Computed values

TaPdS$_{2}$ (tantalum palladium sulfide) in R$\bar{3}$m was studied in AM05, where its density of states within about 0.2 eV of the Fermi level equals 0.309 states/eV per atom, its mean Fermi velocity equals 5.092 10⁵ m/s, its Drude plasma energy (mean over directions) equals 3.538 eV, its Drude plasma energy (in the basal plane) equals 4.028 eV, its Drude plasma energy (along c) equals 2.259 eV and its resistivity times mean free path, ρλ (mean over directions) equals 22.35 10⁻¹⁶ Ω m².
MgCuGa in P-62m was studied in HSE06, where its lowest optical phonon at the zone centre (negative if imaginary) equals 82.35 cm⁻¹.